First-principles data

formula, space group, system, method, result
tetragonal MnAu4Te4, "I-42m, no. 121", -, r²SCAN+rVV10, heat of formation -0.08 eV per atom
orthorhombic AlWO4, "Cmmm, no. 65", +0.75% strain applied along the [010] axis, PET-OMAD-S (machine-learned potential), energy relative to the unstrained structure 0.734 meV/atom; σ_uniaxial (tensile > 0) 2.959 GPa
orthorhombic CoMgO2, "Pmmm, no. 47", -, HLE16, net magnetic moment μ 0.00 μ_B/atom
rhombohedral InCo2Fe2, "R-3m, no. 166", -, PET-OMat-S (machine-learned potential), volume per atom 13.1 Å^3/atom